Simulation summary

Compound, Symmetry, System, Theory, Remark, Formation energy [eV]
ScCoP, P31m, "neutral Co-on-Sc antisite, 27-atom cell, from the pure elements", rMS-RPBEl, doubtful: it includes the strain energy of another functional's geometry, 2.76
Rh6MgSi4, #187, "neutral silicon vacancy defect (VSi) (9-fold site), 33-atom cell, from the pure elements", HSE06 hybrid DFT, doubtful: it includes the strain energy of another functional's geometry, 5.62